Crystal  Symmetry  System  Method  Remark  Substitution energy [eV]
Sc9ZrAl2  P4/mmm, #123  In(Al), 1 in every 4 substituted  GGA-PBEsol  -  -0.27
RaPdO2  Cmcm, #63  N(O), 1 in every 16 substituted  mBEEF  doubtful: it includes the strain energy of another functional's geometry  3.61